At the DFT (LDA) level, NiFe in Pm-3m, no. 221 (remark: doubtful: it includes the strain energy of another functional's geometry) shows an energy relative to the P4/nmm structure of 137.7 meV/atom.

According to SevenNet-l3i5 (machine-learned potential), SrZrCo4Ge4 in C2/m (+0.75% biaxial strain in the (010) plane) has an energy relative to the unstrained cell of 0.933 meV/atom and a mean in-plane stress, positive in tension of 1.241 GPa.